Calculations on MgCd2Se3 [Cc] with r²SCAN yield a high-frequency dielectric constant ε<sub>∞</sub> (r2SCAN) of 5.54.
Calculations on Mg<sub>3</sub>CaSi<sub>4</sub>O<sub>12</sub> [C2] with MPB, on r2SCAN with the gap of HSE06 yield a shortest wavelength with anomalous dispersion in a waveguide of 586 nm.
Calculations on Ru<sub>2</sub>Bi<sub>5</sub>O<sub>12</sub> [C2/m] with r2SCAN+DMFT at 600 K, paramagnetic, with an assumed rate for phonons yield a ρ(T = 600 K) calculated within DMFT of 2547 μΩ cm and a DMFT Seebeck coefficient at 600 K of -35.7 μV K⁻¹.
With r2SCAN+rVV10, we obtain for vacancy-ordered double perovskite cesium hexachlorotechnetate a magnetic moment per atom of 0.00 μ_B/atom.
With HSE06+D3, we obtain for HgTeSe2 [P21] a volume per atom of 27.2 Å³ per atom.
With linear response in r2SCAN, we obtain for CuAs [P6<sub>3</sub>/mmc] an electron-phonon coupling strength of 0.83.
Calculations on 2H-YCuO2 [P63/mmc] with r2SCANh (remark: without LO-TO splitting) yield a highest phonon wavenumber at q = 0 (without LO–TO splitting) of 741 cm-1.
Calculations on orthorhombic bismuth metasilicate [Cmc2<sub>1</sub>] with a photodiode's simulation (drift-diffusion, with HSE06's gap and AMSET on r2SCAN's bands) (remark: for evenly absorbed light, since the calculation absorbs none) yield a bandwidth (BW) as a photodiode of 3.51 GHz and a saturation current density J<sub>sat</sub> of 5800.2 A/cm².
With r2SCAN with the gap of HSE06, with independent particles, we obtain for InMg<sub>2</sub>CuSe<sub>4</sub> [Pmn2<sub>1</sub>] a n<sub>max</sub> at 1310 nm of 2.44.
With r²SCAN, we obtain for Be<sub>3</sub>ZnTe<sub>4</sub> [I-42m] a magnetic moment per atom of 0.00 μ_B/atom.
Calculations on Mg<sub>2</sub>Na<sub>3</sub>SbS<sub>6</sub> [C2/m] with HSE06 yield a theoretical band gap E<sub>g</sub> of 2.11 eV.
Calculations on Er4Ni3Ga [Pmm2] with r²SCAN yield a bulk modulus B<sub>0</sub> of 83 GPa.